According to SevenNet-l3i5+D3(BJ) (machine-learned potential), trigonal LaScCu2O4 (P-3m1, no. 164) has a softest optical mode frequency at q = 0 (negative if unstable) of 29.25 cm-1. According to SevenNet-l3i5 (machine-learned potential), tetragonal Ta3Nb2Rh (P4/mmm, no. 123) has a softest optical mode frequency at q = 0 (negative if unstable) of 65.85 cm-1. At the PBEsol level, Ti2CoAl3 (R-3m) (on the lattice of Ti2AgAl3) shows a softest optical mode frequency at q = 0 (negative if unstable) of 86.41 cm-1. According to r2SCAN, orthorhombic MnAlSn (Pnma, no. 62) (-1.6% biaxial strain in the (001) plane) has a softest optical mode frequency at q = 0 (negative if unstable) of 101.4 cm-1.